* amorphous InGaZnO4 (cooled at 3 K/ps), In atom (bonded to 5 O; 3.03 Å from the defect) at interstitial H (charge +1; as a hydroxyl; nearest metals Ga at 2.3 Å, Ga at 2.7 Å, In at 2.8 Å, Zn at 2.9 Å and In at 3.0 Å): r²SCAN (remark: such values missed their lab check, which had only other elements; a learned potential made the glass; includes a lasting rearrangement of the glass) quadrupole coupling C_Q of ¹¹⁵In 130 MHz, field-gradient asymmetry η 0.75
* α-quartz SiO2 in P3221, C on Si's site next to a vacancy of O, charge -2, atom: Si with 3 O at 1.66 to 1.71 Å and 1 C at 1.82 Å, 1.3 Å from the defect: PBEsol ΔSCF on r2SCAN geometries (remark: such values missed their lab check; the frozen core may make Si's shifts 10 to 20% too large) core-level Si 2p binding-energy shift (relative to the perfect crystal) -3.15 eV